Calculated properties

r2SCAN on HSE06 geometries gives gold replacing aluminum (Au_Al) in α-Al2O3 (R-3c) (charge -1, spin 1/2, about C1 symmetry, nucleus: O with 3 Al at 1.80 to 1.94 Å and 1 Au at 2.05 Å, 2.05 Å from the atom with the most spin) (remark: the sign means little, as η is near 1) a ¹⁷O quadrupolar coupling constant CQ of 2.72 MHz.